{"compound": "gaseous W(N(SiH3)2)Cl4", "method": "ωB97M-V//ωB97X-D3(BJ)", "ground-state spin multiplicity": 2}
{"compound": "β-Si₃N₄", "system": "Si-site Ca (Ca_Si), charge state -2, free-carrier scattering neglected, directionally averaged", "method": "PBEsol (partly with r2SCAN force constants) + T-matrix and Boltzmann transport", "remark": "the same calculation in r2SCAN missed its lab check on dopants that give free carriers; the defect's scattering is probably a little low; this method makes the pure crystal's conductivity far too high", "lattice thermal conductivity at 300 K (1e17 defects/cm³) [W/(m K)]": 162, "lattice thermal conductivity at 300 K (1e18 defects/cm³) [W/(m K)]": 154, "lattice thermal conductivity at 300 K (1e19 defects/cm³) [W/(m K)]": 114, "lattice thermal conductivity at 300 K (1e20 defects/cm³) [W/(m K)]": 48.2}
{"compound": "α-quartz SiO2(10-10) with 7.6 vicinal silanols per nm²", "system": "band of the O-H stretch of weakly hydrogen-bonded OH bonded to Si (5 modes per cell), computational cell 1.3 nm² in area", "method": "GGA-PBEsol", "remark": "not checked against measurements; rough, from few k-points", "infrared intensity (per cell, summed over both in-plane directions) [km/mol]": 3600}
{"compound": "the gas-phase dissociation GaFI → GaI + F", "method": "ωB97M-V//ωB97X-D3(BJ)", "remark": "not checked against measurements", "bond dissociation energy at 0 K [eV]": 3.23}
{"compound": "lanthanum- and chlorine-doped TiO₂ of the α-PbO₂ type (2 La in place of titanium and 2 Cl in place of oxygen in 8 formula units)", "system": "most stable configuration found, fully relaxed cell", "method": "LDA", "remark": "the same calculation in r2SCAN+rVV10 missed its lab check; the rutile cell is probably only metastable; the rutile cell is partly reconstructed; the α-PbO2-type cell is partly reconstructed; these methods wrongly put other TiO2 phases below rutile; the α-PbO2-type cell's phonons weren't tested", "energy relative to the rutile phase [meV per formula unit]": -153.2}
{"compound": "AlMe2Cl adsorbed on bare Si0.5Ge0.5(100), with buckled dimers (p(2×2))", "system": "coverage 0.82 per nm², intact", "method": "RPBE-D3//r2SCAN+rVV10", "remark": "the same calculation in r2SCAN+rVV10 missed its lab check; one random arrangement of the alloy; at best metastable, as a reacted form is lower in r2SCAN+rVV10", "adsorption energy (against half a free [AlMe2Cl]2 molecule) [eV]": -0.89}
{"compound": "Ru(EtCp)2 adsorbed on hydroxylated monoclinic HfO2(-111), with 2.3 terminal OH and 2.3 bridging OH per nm²", "system": "not dissociated, surface concentration 0.76E14 cm-2", "method": "r2SCAN+rVV10", "remark": "not checked against measurements", "adsorption energy (negative if bound) [eV]": -1.14}
{"compound": "Zr(OEt)4 adsorbed on bare Cu(111)", "system": "coverage 0.67 per nm², intact", "method": "vdW-DF2", "shortest bond from adsorbate Zr to surface Cu [Å]": 3.15}
{"compound": "SbMe3 adsorbed on hydroxylated α-Al2O3(0001), with 15.3 bridging OH per nm²", "system": "not dissociated, surface concentration 0.73E14 cm-2", "method": "HSE06-D3//r2SCAN+rVV10", "remark": "not checked against measurements", "adsorption energy (negative if bound) [eV]": -0.73}
{"compound": "second transition state in the aqueous oxidation of the Si-Si bond of SiH2(OH)-SiH2OH (a cluster model of silicon) by peracetic acid", "system": "3 further explicit waters, etchant at 1 mol/L, multistep oxidation; at this point: Si-O forms, Si-Si breaks and O-O breaks", "method": "ωB97M-V/SMD//B3LYP-D4", "Si-Si Wiberg bond order (bond to the leaving group)": 0.75, "intrinsic atomic orbital charge on the central Si [e]": 0.92, "intrinsic atomic orbital charge on the leaving Si [e]": 0.79}
{"compound": "interstitial H in amorphous InGaZnO4 of low density (4.75 g/cm³)", "system": "charge +1, as a hydroxyl whose O is bonded to Zn at 2.09 Å, Zn at 2.11 Å, In at 2.26 Å, with the next O 2.14 Å from H", "method": "r²SCAN", "remark": "a learned potential made the glass; this method's wavenumbers just missed their lab check", "harmonic O-H stretch wavenumber [cm-1]": 3601, "O-H bond length [Å]": 0.975, "Bader charge of H [e]": 0.60}
{"compound": "Σ57 (871)[-111] symmetric tilt grain boundary in fcc Rh", "method": "r²SCAN", "remark": "not checked against measurements", "work of cleaving the perfect crystal on the boundary's planes [J/m²]": 5.34}
{"compound": "free-standing 2H-phase WSe₂ monolayer with one Se atom replaced by N₂", "method": "rev-vdW-DF2", "remark": "the same atoms are lower as another defect; not checked against measurements", "formation energy when neutral (from N2 gas and solid Se) [eV]": 2.99}
{"compound": "O vacancy in the interfacial region of orthorhombic Hf₀.₅Zr₀.₅O₂(100) on amorphous SiO₂", "system": "1.9 Å into the amorphous SiO2 from interface 1, at a site bonded to 2 Si, Fermi level at the VBM of orthorhombic Hf0.5Zr0.5O2, against O2 molecules", "method": "HISS", "remark": "one site in one model; the defect moves or rebonds away from this site; a nearby site is lower; a lower state of another sort isn't counted; not converged with the cell's size; not checked against measurements", "formation energy (charge +2) [eV]": -0.72}
{"compound": "otherwise H-covered Si(001)-2×1 with rebonded SB steps", "system": "reaction Ge2H6(g) → GeH3* + GeH3* (dissociative adsorption) at two neighbouring rebonded atoms at a step's foot (bare Si and bare Si), 4.73 nm² cell", "method": "transition-state theory on r2SCAN+rVV10", "remark": "this method missed its lab check on barriers", "log10 of the rate of crossing the barrier in s⁻¹ (from the gas at 1 Torr, per free site, 400 °C)": 1.3, "log10 of the rate of crossing the barrier in s⁻¹ (from the gas at 1 Torr, per free site, 600 °C)": 1.4, "log10 of the rate of crossing the barrier in s⁻¹ (from the gas at 1 Torr, per free site, 800 °C)": 1.5, "log10 of the rate of crossing the barrier in s⁻¹ (from the gas at 1 Torr, per free site, 1000 °C)": 1.6, "log10 of the rate constant of crossing the barrier in s⁻¹ (from the adsorbed state, 400 °C)": 9.4, "log10 of the rate constant of crossing the barrier in s⁻¹ (from the adsorbed state, 600 °C)": 10.1}
{"compound": "gaseous Mo(CO)2(N2)⁻", "system": "doublet, anion of: dicarbonyl(dinitrogen)molybdenum", "method": "ωB97M-V//ωB97X-D3(BJ)", "electronic energy of the quartet relative to the doublet [eV]": 0.31}
{"compound": "Fe single atom on defective free-standing 1H-MoS₂ monolayer with one missing Mo atom", "method": "RPBE on r2SCAN+rVV10 geometries", "remark": "the same calculation in r2SCAN+rVV10 missed its lab check", "binding energy (at its deepest site, against the free atom, positive if bound) [eV]": 8.20, "energy relative to an adatom on the pristine sheet (at its deepest site) [eV]": -6.63}
{"compound": "fourth transition state in the aqueous cleavage of the Si-N bond of Si(NH2)2F-NHSiH3 (a cluster model of silicon nitride) by acid hydrolysis with H3O⁺", "system": "4 further explicit waters, etchant at 1 mol/L, associative path; at this point: Si-N breaks", "method": "B3LYP-D4/C-PCM", "Si-N distance (bond to the leaving group) [Å]": 3.377, "magnitude of the imaginary frequency [cm-1]": 43}
{"compound": "perovskite-phase SrTiO₃ with 2 yttrium substituted for titanium and 1 oxygen vacancy for every 4 formula units", "system": "most favorable arrangement found, cell and ions relaxed, space group Pm, pseudo-cubic axes with a ≤ b ≤ c, monodomain fixed-strain response at 0 K", "method": "r2SCAN+rVV10 with PBEsol's Born charges and ε∞", "remark": "this method missed its lab check; omits the quantum motion that keeps real SrTiO3 non-polar", "permittivity between fields of ±1 MV/cm (along a)": 24.0, "polarization induced by 1 MV/cm (along a, in the stiffer sense) [μC/cm²]": 2.04, "energy density stored at 1 MV/cm (along a, in the stiffer sense) [J/cm³]": 1.01, "polarization induced by 1 MV/cm (along a, in the softer sense) [μC/cm²]": 2.04, "energy density stored at 1 MV/cm (along a, in the softer sense) [J/cm³]": 1.02}
{"compound": "gas-phase reaction Si(vinyl)(NMe2)3 → SiH(NMe2)3 + C2H2", "method": "PBE0-D3(BJ)", "remark": "not checked against measurements", "reaction enthalpy at 298 K [kJ/mol]": 203.7, "reaction entropy at 298 K and 1 bar [J/(mol K)]": 144}
{"compound": "electron-induced dipolar dissociation of gaseous WSCl₂ into Cl⁻ and WSCl⁺", "method": "B2GP-PLYP-D3(BJ)//ωB97X-D3(BJ)", "remark": "not checked against measurements; a ground state's spin is unsure; spin-contaminated", "thermochemical threshold energy at 0 K [eV]": 9.28}
{"compound": "Pca2_1 Hf₀.₅Zr₀.₅O₂ (001) slab in vacuum (6 cation layers)", "system": "polar axis c, Hf and Zr in alternate planes, at +3% biaxial strain, with 1 × (OH⁻ added on the positive face and H⁺ added on the negative face) per 28 Å² cell", "method": "r2SCAN on r2SCAN+rVV10 geometries", "remark": "not checked against measurements", "energy of the equally strained crystal that it was cut from relative to the bulk monoclinic (P21/c) phase without strain [meV per cation]": 121.7}
{"compound": "germanium dangling bond with two Si back-bonds and one Ge back-bond near the SiO₂/Si₀.₇₅Ge₀.₂₅(001) interface, Si₀.₇₅Ge₀.₂₅ relaxed", "system": "d_int = 1.4 Å (in Si₀.₇₅Ge₀.₂₅, from interface #1)", "method": "HISS", "remark": "one site in one model; the same calculation in HSE06 failed its lab check on Si and SiC", "transition level above valence band of Si0.75Ge0.25 (+1/0) [eV]": 0.28, "transition level above valence band of Si0.75Ge0.25 (0/-1) [eV]": 1.09}
{"compound": "half-reaction [Ru(OH)₃(H₂O)₃]⁺(aq) + e⁻ → [Ru(OH)₃(H₂O)₃](aq)", "method": "r2SCAN-D4/SMD//B3LYP-D4 with no outer waters and a literature proton hydration energy", "remark": "the same calculation in ωB97M-V/SMD missed its lab check; the method's mean absolute error on like measurements is 0.26 V", "standard reduction potential vs SHE [V]": -0.06}